Within r2SCAN, Al2 Fe1 Os1 Ta2(021) (No. 11) is found to have a specific surface energy of 2.84 J/m².
Al1 Pd7(110) (No. 225) was studied in r2SCAN, where its specific surface energy equals 1.74 J/m².
Within PBEsol, the (100) surface of Nb4SiS4 (I4/mcm) is found to have a specific surface energy of 0.01 J/m².
Within r2SCAN+rVV10, N7 Ti6(0001) (No. 164) is found to have a specific surface energy of 0.36 J/m².